Relaxed structures from a DFT study of interstitial O near the interface of amorphous ZrO2 on amorphous Al2O3

They can include metastable forms and reference structures, such as a clean host or a free molecule. Learned potentials proposed many of the starting structures, and made any amorphous part.

A periodic cell (Al52O159Zr40), relaxed in r2SCAN:
251
Lattice="11 0 0 0 11 0 0 0 23.5601" pbc="T T T"
O 0.7 4.485 0.125
Al 3.286 7.115 0.052
Zr 0.026 6.533 0.16
Zr 4.619 2.23 0.407
Zr 1.112 9.436 0.353
O 9.596 3.081 0.5
O 3.73 5.383 0.527
O 7.088 7.223 0.51
O 2.308 0.12 0.568
Zr 8.121 1.763 0.803
Zr 4.48 9.97 1.033
O 10.11 8.264 1.052
Zr 8.038 8.887 1.064
O 1.72 7.54 1.229
O 4.383 7.75 1.392
O 8.608 10.914 1.419
O 0.827 1.906 1.647
O 7.441 4.948 1.589
O 6.313 9.8 1.735
Zr 5.359 5.745 1.844
O 4.336 1.037 1.974
O 4.999 3.631 1.986
Zr 10.978 3.773 2.139
O 10.225 5.841 2.109
O 0.773 9.777 2.376
O 6.951 1.584 2.545
O 3.357 9.838 2.744
Zr 2.058 0.556 2.751
O 1.625 4.278 3.004
Zr 10.652 8.027 3.064
O 8.485 8.914 3.114
Zr 2.998 7.88 3.174
O 3.954 6.104 3.349
O 6.64 6.685 3.338
Zr 8.268 5.311 3.412
Zr 7.439 10.779 3.439
Zr 5.172 2.326 3.568
O 9.48 3.571 3.566
O 1.31 7.053 3.779
O 3.267 1.551 4.089
O 9.09 0.72 4.194
O 6.924 3.884 4.207
O 9.374 6.934 4.392
O 6.017 9.548 4.405
O 0.959 0.727 4.459
Zr 2.626 4.952 4.561
O 4.365 3.824 4.669
Zr 7.415 7.927 4.854
Zr 8.359 2.476 5.034
O 10.891 8.925 4.958
O 6.52 1.368 5.081
O 3.396 8.333 5.288
Zr 10.413 10.806 5.528
O 1.758 3.404 5.631
O 8.451 9.651 5.634
O 7.478 5.957 5.667
Zr 5.781 4.701 5.944
Zr 2.317 1.436 5.961
O 1.426 5.951 6.018
Zr 10.71 7.133 6.132
Zr 4.83 9.594 6.111
O 4.102 5.873 6.226
O 4.163 0.519 6.277
O 10.023 1.969 6.294
O 10.061 5.112 6.273
O 6.464 8.337 6.633
O 7.608 3.41 6.721
O 1.298 10.893 6.785
Zr 2.9 7.243 7.067
O 4.834 3.302 7.224
Zr 0.652 4.13 7.202
O 1.04 8.158 7.367
Zr 5.771 1.495 7.498
Zr 8.406 5.205 7.56
O 9.277 7.324 7.646
Zr 7.814 9.695 7.581
O 9.923 10.44 7.572
O 7.794 0.811 7.684
O 1.512 2.368 7.938
O 6.365 5.361 7.916
O 3.766 8.851 7.911
O 5.826 10.394 7.87
Zr 9.557 1.61 8.292
O 2.141 5.503 8.278
O 9.931 3.713 8.432
Zr 0.746 9.897 8.483
O 0.731 5.711 8.664
O 4.016 1.038 8.88
Zr 5.113 4.297 9.1
O 6.212 2.492 9.248
O 10.984 0.717 9.545
O 8.386 9.283 9.498
O 8.572 5.589 9.582
Zr 4.322 10.072 9.565
O 4.261 6.072 9.713
Zr 2.287 1.82 9.785
O 3.256 3.648 9.769
O 2.208 10.469 9.815
Zr 9.472 7.449 9.953
O 0.072 8.715 10.046
O 8.954 2.184 10.173
O 5.765 8.542 10.214
Zr 2.208 5.439 10.42
O 2.319 7.472 10.426
O 5.902 0.012 10.592
O 0.873 3.81 10.663
Zr 9.629 4.097 10.653
Zr 5.668 1.92 11.147
O 5.632 4.037 11.132
O 10.566 6.107 11.182
Zr 4.489 7.343 11.249
Zr 7.295 9.647 11.202
Zr 10.191 0.898 11.497
O 3.75 1.601 11.464
O 3.688 9.254 11.499
O 8.454 7.883 11.624
Zr 1.577 9.004 11.616
O 1.322 1.483 11.742
O 8.216 0.365 11.97
O 8.266 4.483 12.186
O 3.198 5.867 12.238
O 10.223 2.778 12.287
Al 6.542 4.85 12.328
O 6.194 6.581 12.271
O 10.94 10.135 12.311
Al 0.931 3.244 12.37
Al 2.755 1.245 12.915
Al 10.778 6.314 12.934
O 6.479 2.112 12.991
O 1.132 7.498 13.084
Al 7.573 7.381 13.154
O 6.95 9.124 13.182
O 0.671 4.812 13.283
O 2.108 10.487 13.413
Al 8.111 1.344 13.562
O 2.238 2.916 13.563
O 9.1 6.36 13.742
O 4.251 0.645 13.84
Al 2.717 6.579 13.82
O 9.826 0.767 13.87
O 6.633 4.629 14.085
O 3.594 8.175 14.084
Al 0.321 10.689 14.076
Al 8.419 4.567 14.165
Al 5.622 1.524 14.445
Al 3.586 10.014 14.421
O 8.656 2.834 14.483
O 4.383 5.859 14.675
O 7.032 0.461 14.762
Al 1.528 4.084 14.867
O 6.774 7.338 14.929
Al 6.851 9.686 14.864
O 0.859 1.201 15.095
Al 10.232 2.131 15.111
Al 4.912 7.523 15.185
Al 5.397 4.613 15.324
O 1.958 5.828 15.285
O 5.172 9.488 15.45
O 10.814 9.64 15.403
O 10.838 3.823 15.532
O 5.212 2.82 15.584
O 8.234 9.168 15.837
O 8.434 5.211 15.987
O 3.047 10.767 15.953
Al 8.212 7.295 16.09
Al 2.194 1.32 16.233
O 2.397 3.181 16.185
O 9.989 7.073 16.401
O 9.636 1.212 16.51
Al 9.324 10.411 16.547
Al 10.247 5.183 16.63
Al 0.061 8.45 16.686
O 4.307 7.356 16.854
Al 2.268 6.242 17.015
O 5.847 4.886 17.076
Al 4.343 10.283 17.166
Al 5.493 2.4 17.345
O 1.627 7.912 17.341
O 5.275 0.728 17.425
O 7.238 2.839 17.545
Al 7.635 4.65 17.512
O 0.72 5.493 17.561
O 7.356 7.145 17.677
Al 8.502 1.644 17.753
O 10.346 9.683 17.82
O 8.018 10.963 17.812
O 2.471 1.527 17.943
Al 2.518 3.371 17.974
Al 5.61 7.61 17.998
O 9.573 4.36 18.12
O 3.187 5.163 18.102
O 5.545 9.335 18.195
O 2.978 10.054 18.391
O 4.394 3.145 18.604
Al 4.899 4.966 18.65
Al 2.132 8.644 18.876
Al 6.899 10.207 18.9
O 1.143 3.522 19.144
Al 0.132 5.03 19.227
O 9.119 2.042 19.327
O 7.596 5.098 19.255
Al 2.672 0.484 19.445
O 5.309 6.575 19.366
Al 10.682 10.356 19.422
Al 8.001 6.936 19.455
O 0.843 0.609 19.741
O 9.731 6.832 19.662
O 7.665 8.818 19.704
Al 8.795 3.821 19.776
O 0.679 8.968 19.844
O 1.116 6.219 20.168
O 3.047 7.895 20.154
O 6.682 0.406 20.264
Al 0.974 2.279 20.388
O 2.727 1.973 20.48
O 5.331 4.418 20.459
Al 3.958 3.188 20.572
Al 0.004 7.532 20.6
O 9.432 10.765 20.568
Al 8.242 1.259 20.712
O 10.232 4.23 20.741
O 3.738 10.612 20.75
Al 2.686 6.284 20.991
O 7.817 3.024 21.058
Al 5.706 6.065 21.182
O 7.261 6.928 21.184
O 2.965 4.501 21.333
Al 5.261 0.265 21.434
Al 7.239 8.665 21.41
Al 3.956 8.86 21.371
O 5.047 2.202 21.588
O 5.655 9.342 21.692
Al 6.356 3.447 21.842
O 4.31 6.933 21.934
O 0.412 2.385 22.089
O 0.058 8.052 22.304
Al 9.504 10.602 22.318
O 8.429 0.977 22.483
Al 10.32 3.834 22.538
O 6.353 5.053 22.61
O 1.935 6.323 22.642
O 8.393 9.26 22.598
O 9.397 5.492 22.94
O 3.104 8.914 23.02
Al 2.465 4.522 23.101
O 0.042 10.938 23.062
O 5.089 0.331 23.214
O 2.732 2.748 23.427
Al 1.243 1.504 23.478
O 6.564 2.682 23.494
Al 7.732 5.683 23.518

A periodic cell (Al52O159Zr40, charge +1, net moment 1 μB), relaxed in r2SCAN:
251
Lattice="11 0 0 0 11 0 0 0 23.5601" pbc="T T T"
O 0.673 4.501 0.122
Al 3.265 7.125 0.095
Zr 10.993 6.549 0.158
Zr 1.086 9.46 0.344
Zr 4.593 2.228 0.408
O 9.575 3.091 0.514
O 7.014 7.23 0.513
O 2.295 0.137 0.554
O 3.707 5.399 0.556
Zr 8.101 1.773 0.812
O 10.03 8.271 1.021
Zr 7.983 8.899 1.055
Zr 4.45 9.971 1.064
O 1.591 7.562 1.308
O 4.338 7.759 1.442
O 8.571 10.911 1.4
O 0.821 1.922 1.643
O 7.424 4.971 1.57
Zr 5.358 5.765 1.847
O 6.275 9.804 1.782
O 4.311 1.034 1.979
O 4.984 3.631 1.994
Zr 10.99 3.783 2.127
O 10.202 5.837 2.093
O 0.701 9.858 2.337
O 6.95 1.576 2.579
Zr 2.057 0.577 2.741
O 3.291 9.831 2.758
O 1.636 4.294 3.009
Zr 10.651 8.087 2.995
O 8.478 8.928 3.105
Zr 3.006 7.892 3.311
Zr 8.31 5.338 3.362
O 3.957 6.099 3.372
O 6.647 6.693 3.359
Zr 7.445 10.761 3.468
Zr 5.198 2.322 3.559
O 9.505 3.596 3.558
O 1.246 7.106 3.927
O 3.328 1.514 4.12
O 9.105 0.75 4.155
O 6.962 3.892 4.173
O 9.407 6.958 4.344
O 0.979 0.758 4.443
Zr 2.703 4.889 4.545
O 6.034 9.547 4.453
O 4.43 3.82 4.689
Zr 7.471 7.926 4.851
O 10.861 8.991 4.882
Zr 8.389 2.499 4.999
O 6.528 1.409 5.149
O 3.492 8.266 5.289
Zr 10.424 10.835 5.487
O 1.804 3.342 5.613
O 7.572 5.949 5.634
O 8.447 9.725 5.609
Zr 5.886 4.706 5.912
Zr 10.941 7.124 5.945
Zr 2.372 1.388 5.953
O 1.619 5.842 6.053
O 10.217 5.129 6.24
Zr 4.842 9.491 6.161
O 10.061 1.976 6.273
O 4.204 5.843 6.345
O 4.18 0.45 6.389
O 7.701 3.454 6.686
O 6.546 8.31 6.658
O 1.333 10.825 6.714
O 1.215 8.151 7.133
O 4.922 3.293 7.189
Zr 0.759 4.121 7.166
Zr 2.954 6.981 7.383
Zr 5.866 1.493 7.458
Zr 8.529 5.266 7.489
O 9.382 7.291 7.566
Zr 7.884 9.686 7.564
O 9.988 10.446 7.558
O 7.865 0.81 7.698
O 1.608 2.308 7.916
O 6.465 5.395 7.891
O 5.903 10.38 7.909
O 3.814 8.752 7.983
Zr 9.639 1.614 8.258
O 10.05 3.76 8.435
Zr 0.833 9.893 8.395
O 1.564 5.57 8.46
O 4.276 1.162 9.045
Zr 5.173 4.341 8.978
O 6.359 2.606 9.189
O 0.453 8.042 9.339
O 4.066 6.19 9.409
O 0.06 0.707 9.534
O 8.511 9.248 9.483
Zr 4.415 10.117 9.507
O 3.29 3.676 9.64
O 8.589 5.6 9.551
O 2.342 10.607 9.576
Zr 2.297 1.78 9.788
Zr 9.498 7.383 9.89
O 9.012 2.148 10.135
O 5.842 8.527 10.164
Zr 2.171 5.261 10.319
O 0.138 8.86 10.529
O 0.935 3.664 10.636
Zr 9.591 4.052 10.627
O 5.938 10.985 10.724
O 2.31 7.267 10.894
Zr 5.607 1.943 10.969
O 5.532 4.13 11.048
O 10.636 6.01 11.132
Zr 4.543 7.343 11.084
Zr 7.389 9.63 11.189
O 3.689 9.234 11.364
Zr 10.26 0.86 11.476
O 3.703 1.716 11.48
O 8.488 7.83 11.601
O 1.327 1.416 11.798
O 8.322 0.314 11.95
Zr 1.673 8.96 12.049
O 8.218 4.454 12.107
O 3.231 5.903 12.239
O 6.17 6.582 12.209
O 10.218 2.76 12.253
Al 6.505 4.833 12.269
Al 0.927 3.191 12.39
O 0.005 10.122 12.445
O 6.488 2.119 12.837
Al 2.786 1.269 12.944
Al 10.765 6.235 12.907
Al 7.576 7.352 13.114
O 7.003 9.108 13.15
O 0.702 4.769 13.268
O 1.082 7.426 13.273
Al 8.132 1.378 13.479
O 2.147 10.508 13.518
O 2.236 2.9 13.597
O 9.097 6.285 13.689
O 4.277 0.665 13.823
O 9.836 0.809 13.882
Al 2.733 6.565 13.898
O 6.592 4.625 14.031
O 3.536 8.218 14.049
Al 8.375 4.578 14.16
Al 0.299 10.752 14.174
Al 5.654 1.592 14.334
O 8.634 2.856 14.446
Al 3.656 10.062 14.488
O 4.374 5.889 14.611
O 7.039 0.509 14.679
Al 6.875 9.744 14.801
Al 1.514 4.062 14.898
O 6.783 7.296 14.879
Al 10.19 2.154 15.139
Al 4.934 7.567 15.139
O 0.841 1.226 15.164
Al 5.38 4.632 15.302
O 1.968 5.787 15.325
O 5.208 9.481 15.367
O 5.213 2.83 15.537
O 10.816 3.836 15.539
O 10.792 9.666 15.451
O 8.201 9.19 15.824
O 8.395 5.211 15.971
O 3.091 10.815 15.995
Al 8.174 7.32 16.086
O 2.395 3.187 16.218
Al 2.187 1.342 16.282
O 9.948 7.085 16.384
O 9.584 1.223 16.516
Al 10.201 5.194 16.634
Al 9.282 10.42 16.576
Al 0.02 8.455 16.718
O 4.321 7.371 16.796
Al 2.209 6.241 17.05
O 5.803 4.892 17.057
Al 5.463 2.431 17.323
Al 4.298 10.349 17.273
O 1.601 7.924 17.357
O 5.272 0.758 17.497
O 7.206 2.858 17.53
Al 7.6 4.662 17.505
O 0.659 5.52 17.578
O 7.323 7.156 17.664
Al 8.452 1.654 17.762
O 10.292 9.68 17.849
O 7.974 10.971 17.817
O 2.449 1.537 17.987
Al 2.503 3.384 18.011
Al 5.581 7.624 17.981
O 9.52 4.369 18.115
O 3.149 5.193 18.129
O 5.498 9.349 18.2
O 2.921 10.077 18.433
O 4.363 3.169 18.595
Al 4.869 4.982 18.655
Al 2.088 8.653 18.904
Al 6.854 10.226 18.91
O 1.105 3.546 19.147
Al 0.083 5.05 19.245
O 7.546 5.108 19.249
O 9.074 2.049 19.331
O 5.282 6.596 19.357
Al 10.639 10.372 19.444
Al 2.618 0.502 19.501
Al 7.959 6.942 19.455
O 9.693 6.83 19.659
O 7.616 8.82 19.695
O 0.793 0.632 19.766
Al 8.747 3.828 19.775
O 0.635 8.981 19.858
O 1.073 6.229 20.198
O 3.008 7.907 20.175
O 6.644 0.411 20.282
Al 0.922 2.312 20.398
O 2.679 2.005 20.505
O 5.285 4.435 20.462
Al 3.917 3.211 20.6
Al 10.955 7.544 20.609
O 9.383 10.77 20.58
Al 8.204 1.269 20.722
O 10.19 4.226 20.738
O 3.686 10.626 20.789
Al 2.645 6.304 21.021
O 7.772 3.034 21.057
Al 5.667 6.078 21.186
O 7.23 6.934 21.192
O 2.927 4.525 21.359
Al 7.198 8.675 21.404
Al 3.918 8.862 21.397
Al 5.226 0.267 21.454
O 5.007 2.215 21.609
O 5.615 9.348 21.689
Al 6.321 3.455 21.856
O 4.279 6.948 21.95
O 0.377 2.405 22.101
O 0.026 8.07 22.305
Al 9.466 10.613 22.333
O 8.406 1 22.491
Al 10.282 3.847 22.546
O 6.309 5.061 22.612
O 8.342 9.275 22.596
O 1.914 6.356 22.684
O 9.362 5.502 22.93
Al 2.443 4.539 23.126
O 3.074 8.909 23.058
O 0.017 10.954 23.053
O 5.077 0.325 23.233
O 2.711 2.766 23.437
Al 1.223 1.518 23.471
O 6.54 2.689 23.508
Al 7.695 5.709 23.495

A periodic cell (Al52O159Zr40, charge +1, net moment 1 μB), relaxed in r2SCAN:
251
Lattice="11 0 0 0 11 0 0 0 23.5601" pbc="T T T"
O 0.688 4.51 0.115
Zr 0.002 6.546 0.192
Zr 1.095 9.464 0.328
Zr 4.597 2.23 0.419
O 2.303 0.134 0.521
O 9.581 3.089 0.518
O 3.802 5.369 0.516
O 6.957 7.2 0.519
Zr 8.094 1.777 0.809
O 9.91 8.199 1.021
Zr 7.933 8.879 1.046
Zr 4.423 9.984 1.064
O 1.395 7.62 1.435
O 8.535 10.902 1.375
O 4.311 7.74 1.45
O 0.829 1.92 1.626
O 7.43 4.955 1.577
O 6.233 9.795 1.797
Zr 5.387 5.743 1.888
O 4.288 1.022 1.981
O 4.986 3.617 2.018
Zr 10.986 3.773 2.137
O 10.189 5.772 2.097
O 0.611 9.939 2.284
O 6.931 1.573 2.566
Zr 2.03 0.583 2.736
O 3.216 9.808 2.729
O 1.649 4.289 2.997
Zr 10.663 8.134 2.955
O 8.452 8.948 3.101
Zr 2.991 7.87 3.319
Zr 8.338 5.338 3.367
O 3.953 6.084 3.381
O 6.658 6.688 3.363
Zr 7.433 10.761 3.455
Zr 5.191 2.303 3.577
O 9.515 3.583 3.578
O 1.226 7.104 3.969
O 3.318 1.505 4.122
O 9.087 0.746 4.163
O 6.97 3.896 4.177
O 9.417 6.977 4.319
O 0.967 0.766 4.442
Zr 2.71 4.86 4.548
O 6.037 9.559 4.464
O 4.436 3.806 4.707
Zr 7.485 7.931 4.851
O 10.882 9.015 4.853
Zr 8.384 2.499 5.011
O 6.517 1.418 5.153
O 3.494 8.272 5.272
Zr 10.415 10.836 5.49
O 1.785 3.329 5.607
O 7.59 5.954 5.633
O 8.466 9.702 5.624
Zr 5.903 4.707 5.918
Zr 10.986 7.125 5.888
Zr 2.368 1.38 5.957
O 1.645 5.825 6.057
Zr 4.844 9.484 6.165
O 10.064 1.979 6.278
O 10.232 5.162 6.251
O 4.18 0.444 6.394
O 4.223 5.85 6.354
O 7.712 3.464 6.692
O 6.544 8.304 6.656
O 1.334 10.816 6.71
O 1.215 8.138 7.126
O 4.933 3.293 7.195
Zr 0.76 4.12 7.17
Zr 2.96 6.965 7.397
Zr 5.865 1.484 7.463
Zr 8.539 5.291 7.496
O 9.34 7.316 7.599
Zr 7.891 9.664 7.572
O 9.992 10.447 7.563
O 7.865 0.802 7.686
O 1.623 2.308 7.915
O 6.473 5.398 7.895
O 5.906 10.37 7.915
O 3.81 8.744 7.983
Zr 9.632 1.612 8.258
O 10.056 3.763 8.436
Zr 0.833 9.887 8.393
O 1.573 5.563 8.465
O 4.279 1.157 9.048
Zr 5.183 4.338 8.98
O 6.363 2.598 9.192
O 0.46 8.037 9.336
O 4.071 6.186 9.411
O 0.065 0.712 9.532
O 8.522 9.27 9.5
Zr 4.416 10.111 9.507
O 3.299 3.671 9.645
O 8.59 5.597 9.562
O 2.343 10.603 9.575
Zr 2.298 1.776 9.789
Zr 9.497 7.388 9.884
O 9.013 2.15 10.136
O 5.846 8.523 10.164
Zr 2.179 5.252 10.326
O 0.144 8.856 10.525
O 0.94 3.658 10.637
Zr 9.593 4.055 10.63
O 5.934 10.98 10.731
O 2.313 7.263 10.893
Zr 5.605 1.939 10.97
O 5.538 4.126 11.05
O 10.639 6.008 11.132
Zr 4.547 7.341 11.085
Zr 7.39 9.632 11.193
O 3.692 9.231 11.366
Zr 10.26 0.858 11.473
O 3.701 1.713 11.482
O 8.483 7.828 11.598
O 1.326 1.411 11.803
O 8.323 0.318 11.953
Zr 1.675 8.957 12.047
O 8.222 4.454 12.117
O 3.232 5.9 12.239
O 6.169 6.577 12.214
O 10.219 2.757 12.256
Al 6.506 4.829 12.275
Al 0.929 3.187 12.391
O 0.007 10.12 12.443
O 6.49 2.118 12.839
Al 2.786 1.267 12.946
Al 10.765 6.235 12.906
Al 7.577 7.352 13.11
O 7.006 9.107 13.153
O 0.702 4.768 13.268
O 1.083 7.425 13.272
Al 8.135 1.377 13.481
O 2.15 10.503 13.522
O 2.242 2.903 13.595
O 9.097 6.289 13.693
O 4.279 0.662 13.821
O 9.836 0.805 13.886
Al 2.731 6.562 13.897
O 6.59 4.615 14.037
O 3.539 8.212 14.047
Al 8.375 4.577 14.16
Al 0.3 10.75 14.171
Al 5.656 1.588 14.332
O 8.638 2.855 14.449
Al 3.661 10.06 14.488
O 4.37 5.877 14.61
O 7.041 0.508 14.682
Al 6.877 9.742 14.802
Al 1.514 4.066 14.895
O 6.782 7.293 14.876
Al 10.195 2.156 15.135
Al 4.934 7.559 15.132
O 0.848 1.228 15.152
Al 5.376 4.62 15.305
O 1.962 5.791 15.328
O 5.21 9.477 15.364
O 10.82 3.838 15.544
O 10.797 9.67 15.456
O 5.216 2.812 15.551
O 8.205 9.188 15.823
O 8.396 5.212 15.971
O 3.103 10.826 15.998
Al 8.179 7.315 16.074
O 2.395 3.191 16.216
Al 2.187 1.349 16.276
O 9.951 7.086 16.382
O 9.602 1.228 16.518
Al 10.203 5.196 16.637
Al 9.285 10.425 16.574
Al 0.018 8.458 16.722
O 4.315 7.361 16.787
Al 2.207 6.248 17.05
O 5.802 4.894 17.055
Al 5.47 2.416 17.338
Al 4.289 10.349 17.283
O 1.6 7.931 17.364
O 7.209 2.863 17.545
Al 7.598 4.674 17.51
O 5.286 0.742 17.551
O 0.654 5.536 17.591
O 7.328 7.149 17.653
Al 8.469 1.667 17.759
O 7.974 10.988 17.8
O 10.289 9.682 17.854
O 2.438 1.54 17.983
Al 2.495 3.387 18.009
Al 5.583 7.613 17.964
O 9.514 4.373 18.115
O 3.138 5.196 18.131
O 5.485 9.334 18.192
O 2.911 10.081 18.441
O 4.352 3.167 18.581
Al 4.856 4.977 18.643
Al 2.078 8.658 18.912
Al 6.829 10.255 18.876
O 1.096 3.557 19.145
O 9.1 2.044 19.33
Al 0.076 5.066 19.258
O 7.551 5.123 19.258
O 5.279 6.59 19.339
Al 7.977 6.965 19.437
Al 2.605 0.515 19.499
Al 10.629 10.373 19.45
O 9.71 6.838 19.655
O 7.622 8.851 19.654
O 0.783 0.636 19.766
Al 8.745 3.826 19.772
O 0.629 8.984 19.872
O 2.998 7.911 20.187
O 6.642 0.418 20.274
O 1.062 6.225 20.25
Al 0.902 2.32 20.393
O 5.271 4.429 20.444
O 2.663 2.018 20.5
Al 3.903 3.22 20.608
Al 10.952 7.553 20.636
O 9.379 10.765 20.594
Al 8.209 1.263 20.712
O 10.182 4.225 20.742
O 3.677 10.647 20.79
O 7.755 3.017 21.024
Al 2.644 6.309 21.038
Al 5.717 6.068 21.136
O 7.245 6.972 21.157
O 2.92 4.538 21.372
Al 7.2 8.71 21.361
Al 3.921 8.894 21.373
Al 5.227 0.283 21.451
O 4.995 2.218 21.609
O 5.614 9.367 21.659
Al 6.321 3.447 21.842
O 4.335 6.944 21.911
O 0.375 2.408 22.1
O 0.049 8.076 22.334
Al 9.447 10.616 22.352
O 8.4 1.014 22.487
Al 10.288 3.856 22.553
O 6.368 5.06 22.551
O 8.316 9.28 22.593
O 1.98 6.396 22.751
O 9.368 5.506 22.938
Al 2.463 4.545 23.144
O 3.111 8.888 23.058
O 0.01 10.949 23.051
O 5.084 0.328 23.234
O 2.719 2.77 23.44
Al 1.228 1.519 23.458
O 6.535 2.702 23.503
Al 7.702 5.7 23.504
Al 3.462 7.093 23.55
